DFT results

| Formula | Symmetry | Method | Work function [eV] |
|---|---|---|---|
| CaAg6Ga2 (112) | P4/mmm, tetragonal | r2SCAN | 4.19 |